Q: What does GW (G0W0@r²SCAN) give for AgMg2GaTe4 [I-42m]?
A: The computed least direct gap is 2.57 eV, the quasiparticle weight at valence top is 0.77, the quasiparticle weight at conduction bottom is 0.79, the computed band gap with spin-orbit coupling is 2.37 eV and the computed least direct gap with spin-orbit coupling is 2.37 eV.

Q: What does HSE06 give for LaMnO6SrW [I-4]?
A: The computed least direct gap is 1.40 eV.

Task: estimate the GW (G0W0@r²SCAN) result for MgV2O6 [C2/m].
Answer: computed least direct gap 4.96 eV, quasiparticle weight at valence top 0.73 and quasiparticle weight at conduction bottom 0.73

Q: What does HSE06 give for C20H40Cl2CoN8O6 [P-1]?
A: The computed least direct gap is 4.60 eV.

Task: estimate the HSE06 result for C17H17N3O3 [P-1].
Answer: computed least direct gap 3.85 eV and computed band gap with spin-orbit coupling 3.78 eV

Q: What does r2SCAN give for Na3LaEr2S6 [C2/m] (remark: 4f levels left out)?
A: The computed least direct gap is 3.08 eV.

Task: estimate the HSE06 result for FePa2S6 [P21/c].
Answer: computed least direct gap 1.30 eV and computed band gap with spin-orbit coupling 1.17 eV

Q: What does r²SCAN+rVV10 give for AgCl4Cu2Fr [I222]?
A: The computed least direct gap is 2.79 eV, the computed band gap with spin-orbit coupling is 2.34 eV and the computed least direct gap with spin-orbit coupling is 2.77 eV.